{"compound": "hexagonal LaN3Zn3", "space_group": "P63/mmc", "system": "300 K", "method": "r2SCAN", "lattice thermal conductivity (a) [W/(m K)]": 3.0, "lattice thermal conductivity (b) [W/(m K)]": 3.0, "lattice thermal conductivity (c) [W/(m K)]": 3.5}
{"compound": "orthorhombic BaCuGdSe3", "space_group": "Cmcm", "system": "600 K", "method": "r²SCAN+rVV10", "lattice thermal conductivity [W/(m K)]": 1.0, "isotopically pure lattice thermal conductivity [W/(m K)]": 1.0, "lattice thermal conductivity in 100 nm grains [W/(m K)]": 0.87, "lattice thermal diffusivity [mm²/s]": 0.64, "isochoric heat capacity [MJ/(m³ K)]": 1.59, "heat capacity weighted anharmonic linewidth percent of frequency": 6.2}
{"compound": "triclinic HNaO7P2Zn", "space_group": "P-1", "system": "300 K", "method": "r2SCAN", "lattice thermal conductivity [W/(m K)]": 1.7, "isotopically pure lattice thermal conductivity [W/(m K)]": 1.7, "lattice thermal conductivity in 100 nm grains [W/(m K)]": 1.5, "lattice thermal diffusivity [mm²/s]": 0.70, "isochoric heat capacity [MJ/(m³ K)]": 2.41, "heat capacity weighted anharmonic linewidth percent of frequency": 4.5}
{"compound": "M-fergusonite NbO4Tb", "system": "300 K", "method": "r2SCAN", "lattice thermal conductivity [W/(m K)]": 4.9, "isotopically pure lattice thermal conductivity [W/(m K)]": 4.9, "lattice thermal conductivity in 100 nm grains [W/(m K)]": 3.6, "lattice thermal diffusivity [mm²/s]": 1.9, "isochoric heat capacity [MJ/(m³ K)]": 2.54, "heat capacity weighted anharmonic linewidth percent of frequency": 2.4}
{"compound": "tetragonal InO", "space_group": "I4/mmm", "system": "600 K", "method": "r2SCAN", "lattice thermal conductivity [W/(m K)]": 10, "isotopically pure lattice thermal conductivity [W/(m K)]": 10, "lattice thermal conductivity in 100 nm grains [W/(m K)]": 6.6, "lattice thermal diffusivity [mm²/s]": 4.8, "isochoric heat capacity [MJ/(m³ K)]": 2.17, "heat capacity weighted anharmonic linewidth percent of frequency": 4.2}
{"compound": "monoclinic Co2MnSe4", "space_group": "C2/m", "system": "600 K", "method": "r2SCAN", "remark": "metallic, and in good metals electrons carry most of the heat; the lattice part leaves out scattering by electrons, so may be too high", "lattice thermal conductivity [W/(m K)]": 2.0, "isotopically pure lattice thermal conductivity [W/(m K)]": 2.1, "lattice thermal conductivity in 100 nm grains [W/(m K)]": 1.8, "lattice thermal diffusivity [mm²/s]": 0.91, "isochoric heat capacity [MJ/(m³ K)]": 2.25, "heat capacity weighted anharmonic linewidth percent of frequency": 3.4}
{"compound": "trigonal Mn2O9Sr3Ti", "space_group": "P-3m1", "system": "600 K", "method": "r²SCAN+U", "lattice thermal conductivity (a) [W/(m K)]": 4.3, "lattice thermal conductivity (b) [W/(m K)]": 4.3, "lattice thermal conductivity (c) [W/(m K)]": 4.1}
{"compound": "rhombohedral F6MgMn", "space_group": "R-3", "system": "600 K", "method": "r²SCAN+U", "lattice thermal conductivity [W/(m K)]": 4.0, "isotopically pure lattice thermal conductivity [W/(m K)]": 4.0, "lattice thermal conductivity in 100 nm grains [W/(m K)]": 3.5, "lattice thermal diffusivity [mm²/s]": 1.2, "isochoric heat capacity [MJ/(m³ K)]": 3.31, "heat capacity weighted anharmonic linewidth percent of frequency": 4.9}
{"compound": "tetragonal Cu2MgSe4Sn", "space_group": "I-42m", "system": "300 K", "method": "r2SCAN", "lattice thermal conductivity (a) [W/(m K)]": 5.0, "lattice thermal conductivity (b) [W/(m K)]": 5.0, "lattice thermal conductivity (c) [W/(m K)]": 4.3}
{"compound": "triclinic BaGa2Se6Si", "space_group": "P1", "system": "600 K", "method": "r²SCAN+rVV10", "lattice thermal conductivity (a) [W/(m K)]": 0.49, "lattice thermal conductivity (b) [W/(m K)]": 0.53, "lattice thermal conductivity (c) [W/(m K)]": 0.49}
{"compound": "orthorhombic BaN8Si6", "space_group": "Imm2", "system": "600 K", "method": "r2SCAN", "lattice thermal conductivity [W/(m K)]": 11, "isotopically pure lattice thermal conductivity [W/(m K)]": 11, "lattice thermal conductivity in 100 nm grains [W/(m K)]": 7.4, "lattice thermal diffusivity [mm²/s]": 3.6, "isochoric heat capacity [MJ/(m³ K)]": 2.91, "heat capacity weighted anharmonic linewidth percent of frequency": 1.1}
{"compound": "Ba3Sr2Si2N6", "space_group": "C2/c", "system": "at 300 K", "method": "r2SCAN", "lattice thermal conductivity (a) [W/(m K)]": 2.5, "lattice thermal conductivity (b) [W/(m K)]": 1.9, "lattice thermal conductivity (c) [W/(m K)]": 1.9}
{"compound": "trigonal Mo2S2SeTe", "space_group": "P3m1", "system": "600 K", "method": "r²SCAN+rVV10", "remark": "metallic, and in good metals electrons carry most of the heat; the lattice part leaves out scattering by electrons, so may be too high", "lattice thermal conductivity [W/(m K)]": 17, "isotopically pure lattice thermal conductivity [W/(m K)]": 18, "lattice thermal conductivity in 100 nm grains [W/(m K)]": 11, "lattice thermal diffusivity [mm²/s]": 8.7, "isochoric heat capacity [MJ/(m³ K)]": 1.97, "heat capacity weighted anharmonic linewidth percent of frequency": 0.69}
{"compound": "rhombohedral AlBi2NiO6", "space_group": "R3", "system": "300 K", "method": "r²SCAN+U", "lattice thermal conductivity [W/(m K)]": 4.2, "isotopically pure lattice thermal conductivity [W/(m K)]": 4.2, "lattice thermal conductivity in 100 nm grains [W/(m K)]": 2.7, "lattice thermal diffusivity [mm²/s]": 1.5, "isochoric heat capacity [MJ/(m³ K)]": 2.84, "heat capacity weighted anharmonic linewidth percent of frequency": 3.0}
{"compound": "Mg2GaPN4", "space_group": "Pmn21", "system": "at 300 K", "method": "r2SCAN", "lattice thermal conductivity (a) [W/(m K)]": 47, "lattice thermal conductivity (b) [W/(m K)]": 33, "lattice thermal conductivity (c) [W/(m K)]": 50}
{"compound": "KNaMg2Si4O10F2", "space_group": "C2/m", "system": "at 300 K", "method": "r2SCAN", "lattice thermal conductivity (a) [W/(m K)]": 12, "lattice thermal conductivity (b) [W/(m K)]": 11, "lattice thermal conductivity (c) [W/(m K)]": 1.3}